Simulation summary

With ωB97M-V/SMD//B3LYP-D4, we obtain for the aqueous cleavage of the Si-Sn bond of SiH2(OH)-SnH3 (a cluster model of SiGeSn) by HF (3 further explicit waters, etchant at 1 mol/L, associative path) (remark: this method missed its lab check; the change with temperature is unreliable) a Gibbs energy barrier at 80 °C (largest rise from the reactants or any minimum reached first) of 65.8 kJ/mol and a log10 of the Eyring rate per bond in s⁻¹ (80 °C, 1 mol/L of etchant) of 3.1.

Calculations on Rh migration by the vacancy mechanism in CuAl2 (space group I4/mcm) (on Al's site, paired with a vacancy of Al) with RPBE on r2SCAN geometries (remark: the same calculation in r2SCAN missed its lab check) yield an activation energy of diffusion at a fixed vacancy concentration of 0.61 eV.

With rev-vdW-DF2, we obtain for the (111) face of rhodium silicide (Rh2Si) (space group Pnma, no. 62) (outer planes as cut: Si/Si/Rh/Rh at depths of 0.0/0.2/0.8/1.0 Å, axes: 5.5 × 3.9 × 7.4 Å) (remark: not checked against measurements) a work function of 5.0 eV.

Calculations on the Si–N scission reaction between F⁻ and a water-solvated silicon nitride cluster (Si(OH)3-N(SiH3)2) (explicit solvation by 3 further H2O, 1 mol dm⁻³ etchant, by an associative mechanism) with PBE0-D3(BJ)/SMD//B3LYP-D4 (remark: this method missed its lab check; the change with temperature is unreliable; ωB97M-V's Si-N barriers are far below those from measured etch rates) yield a log10 of the Eyring rate per bond in s⁻¹ (80 °C, 1 mol/L of etchant) of -0.9.

Calculations on one Ar atom in FSG (SiOF) with 7 at.% F (modeled as Si36F8O68) (closest guest–host pair Ar···O at 2.78 Å, in one cell's bottleneck, bounded by a ring of 11 Si plus 11 O and centred 2.1 Å from the nearest atom of the glass without the guest) with r2SCAN+rVV10 (remark: not checked against measurements; the glass is a bond-switching model) yield a barrier to permeation (highest point of the easiest path through the glass, relative to the free gas) of 0.64 eV, a barrier to diffusion (highest point of the easiest path through the glass, relative to the lowest site) of 0.90 eV and a zero-point correction to the barrier to permeation of 0.02 eV.

Calculations on a Ga atom (bonded to 4 O; 2.72 Å from the defect) at an O vacancy (charge +2; the missing O was bonded to 3 Ga; nearest metals Ga at 1.7 Å, Ga at 2.1 Å, Ga at 2.7 Å, Ga at 2.7 Å and In at 3.3 Å) in non-crystalline InGaZnO4 formed by cooling at 3 kelvin per picosecond with r2SCAN (remark: not checked against measurements; a learned potential made the glass; includes a lasting rearrangement of the glass; without the cell's charged background, about 0.2 eV higher per unit of positive charge; with the core hole its sign may differ) yield an initial-state Ga 1s binding-energy shift (relative to its element's mean in the defect-free film) of 0.02 eV and an initial-state Ga 1s binding-energy shift (relative to the same atom without the defect) of 0.06 eV.

Calculations on the densely packed B-step with triangular microfacets on the N termination of the (111) surface of titanium mononitride (space group Fm-3m, no. 225) (single-height step on vicinal (331) with 6.0 Å wide terraces, no reconstruction, PBEsol lowest-energy edge at midpoint chemical potentials, minimum coordination number 3 at N, N-deficient by 0.67 atoms per repeat unit with respect to the bulk and terraces) with LDA on rescaled PBEsol geometries (remark: the same calculation in r2SCAN+rVV10 missed its lab check; the unreconstructed terrace may be unstable against steps) yield a step formation energy per period (chemical potentials midway between the pure elements' limits) of -478 meV, a step formation energy per length (chemical potentials midway between the pure elements' limits) of -161.6 meV/Å, a step formation energy per period (Ti-rich, at pure Ti's chemical potential) of -1930 meV and a step formation energy per period (N-rich, at pure N's chemical potential) of 974 meV.

With PBE0-D3(BJ), we obtain for gaseous ZrBr2 (remark: a ground state's spin is unsure) a Zr-Br distance (centre to ligand) of 2.495 Å, an intrinsic atomic orbital charge on the central Zr of 0.77 e and a Bader charge on the central Zr of 1.31 e.

With CCSD(T)//ωB97X-D3(BJ), we obtain for the gas-phase dissociative ionization e⁻ + SeCl(OMe) → Se(OMe)⁺ + Cl + 2 e⁻ (remark: not checked against measurements) a thermochemical threshold energy at 0 K of 11.36 eV.

Calculations on dissociative electron ionisation of an isolated TeOCl2 molecule into TeOCl⁺, atomic chlorine and 2 outgoing electrons with r2SCAN-D4//ωB97X-D3(BJ) (remark: not checked against measurements) yield a thermochemical threshold energy at 0 K of 11.84 eV.

Calculations on H migration by the interstitial mechanism in C (space group Fd-3m) (path: the lowest for long-range travel, charge -1) with HSE06 (remark: the same calculation in r2SCAN missed its lab check) yield a migration volume (positive if pressure raises the barrier) of -0.5 Å³, a slope of the migration barrier with tensile biaxial strain in the (001) plane (minimum over orientations) of -22 meV/%, a slope of the migration barrier with tensile biaxial strain in the (001) plane (maximum over orientations) of 128 meV/%, a slope of the migration barrier with tensile strain under uniaxial stress along [110] (minimum over orientations) of -135 meV/% and a slope of the migration barrier with tensile strain under uniaxial stress along [110] (maximum over orientations) of 114 meV/%.

Calculations on interstitial Ge in diamond cubic Si (space group Fd-3m) (charge 0, atom: Si with 6 Si at 2.32 to 2.95 Å and 1 Ge at 2.45 Å, part of the defect) with PBEsol ΔSCF on r2SCAN geometries (remark: such values missed their lab check; one k-point can split like atoms by about 0.3 eV; the frozen core may make Si's shifts 10 to 20% too large) yield a core-level Si 2p binding-energy shift (relative to the perfect crystal) of 0.00 eV.

With BEEF-vdW on rev-vdW-DF2 geometries, we obtain for an ordered monolayer of the thiol C2H6S (R-SH → RS* + ½ H2, R = ethyl) on bare Au(111) (3.92 molecules per nm², 2 per cell) (remark: this kind of calculation missed its lab check; without the metal adatoms that real thiolates bind; such changes were mostly too negative; without the herringbone reconstruction) a change in work function on coating of -1.17 eV.

With r2SCAN, we obtain for copper (space group Fm-3m, no. 225) (pulled along [100] under a steady isostatic pressure of 8 GPa, otherwise free to deform, stress and strain zeroed after pressurization) a transverse strain (along [010], at 1% tensile strain) of -0.4 %, a transverse strain (along [010], at 2.5% tensile strain) of -1.0 %, a transverse strain (along [010], at 5% tensile strain) of -1.9 % and a transverse strain (along [010], at 7.5% tensile strain) of -2.7 %.

Calculations on HBr adsorbed on 4H-SiC(0001), with one OH on each top Si atom (coverage 1.02 per nm², intact) with HSE06-D3//r2SCAN+rVV10 (remark: not checked against measurements; an idealized termination) yield an adsorption energy (negative if bound) of -0.32 eV.

Calculations on planar-constrained hexagonal h-GaN with 8.33% of the cations replaced by La (epitaxial constraint: wurtzite-phase (0001), biaxial strain -3%, single quasirandom configuration, Ga44La4N48) with r2SCAN+rVV10 (remark: not checked against measurements) yield a lattice constant a of 3.151 Å and a lattice constant c of 6.024 Å.